Simulation summary

## reaction Ru(Cp)* + H* → Ru* + CpH* on Ru(10-11)
RPBE//rev-vdW-DF2 results
remark: the path may rise further; only an estimate, as no saddle converged
activation barrier from the separately adsorbed reactants: 2.79 eV

## the reaction CH3OH* + Br* → CH3O* + HBr* on Mo(111)
rev-vdW-DF2 results
remark: this method missed its lab check
activation barrier from the separately adsorbed reactants: 1.51 eV